- Mg2Cu4Zn3 intermetallic in C2/m: r2SCAN meta-GGA reflectance at a wavelength of 450 nm 62 %, reflectance at a wavelength of 550 nm 56 %, reflectance at a wavelength of 633 nm 63 %, reflectance at a wavelength of 650 nm 66 %
- La4Pd5Cu2 in P2/m: r2SCAN meta-GGA reflectance at a wavelength of 450 nm 44 %, reflectance at a wavelength of 550 nm 44 %, reflectance at a wavelength of 633 nm 46 %, reflectance at a wavelength of 650 nm 46 %
- Cu5Ge2 (copper germanide) in Cmcm: r2SCAN meta-GGA reflectance at a wavelength of 450 nm 57 %, reflectance at a wavelength of 550 nm 66 %, reflectance at a wavelength of 633 nm 81 %, reflectance at a wavelength of 650 nm 82 %
- Fe2Pt3Zn intermetallic in P4/mmm: r2SCAN meta-GGA reflectance at a wavelength of 450 nm 55 %, reflectance at a wavelength of 550 nm 59 %, reflectance at a wavelength of 633 nm 59 %, reflectance at a wavelength of 650 nm 58 %
- VW5Mo4 intermetallic in P4/mmm: r2SCAN meta-GGA reflectance at a wavelength of 450 nm 55 %, reflectance at a wavelength of 550 nm 55 %, reflectance at a wavelength of 633 nm 58 %, reflectance at a wavelength of 650 nm 58 %
- SrAg4Ge2 (strontium silver germanide) in Cmmm: r2SCAN meta-GGA reflectance at a wavelength of 450 nm 52 %, reflectance at a wavelength of 550 nm 54 %, reflectance at a wavelength of 633 nm 54 %, reflectance at a wavelength of 650 nm 56 %
- Nb3V8Sn in P3m1: r2SCAN meta-GGA reflectance at a wavelength of 450 nm 58 %, reflectance at a wavelength of 550 nm 59 %, reflectance at a wavelength of 633 nm 61 %, reflectance at a wavelength of 650 nm 61 %
- CaAu2Ga3 intermetallic in C2/m: r2SCAN meta-GGA reflectance at a wavelength of 450 nm 64 %, reflectance at a wavelength of 550 nm 65 %, reflectance at a wavelength of 633 nm 65 %, reflectance at a wavelength of 650 nm 65 %
- La2Pt6AlSi in Pmmn: r2SCAN meta-GGA reflectance at a wavelength of 450 nm 49 %, reflectance at a wavelength of 550 nm 52 %, reflectance at a wavelength of 633 nm 55 %, reflectance at a wavelength of 650 nm 55 %
- Sc3Zr3TaN8 (scandium zirconium tantalum nitride) in R-3m: r2SCAN meta-GGA reflectance at a wavelength of 450 nm 27 %, reflectance at a wavelength of 550 nm 14 %, reflectance at a wavelength of 633 nm 6 %, reflectance at a wavelength of 650 nm 5 %
- Ag2Ga4Al3 in C2/m: r2SCAN meta-GGA reflectance at a wavelength of 450 nm 76 %, reflectance at a wavelength of 550 nm 76 %, reflectance at a wavelength of 633 nm 77 %, reflectance at a wavelength of 650 nm 77 %
- Ca8Pt3Au2 intermetallic in Cmmm: r2SCAN meta-GGA reflectance at a wavelength of 450 nm 54 %, reflectance at a wavelength of 550 nm 55 %, reflectance at a wavelength of 633 nm 66 %, reflectance at a wavelength of 650 nm 67 %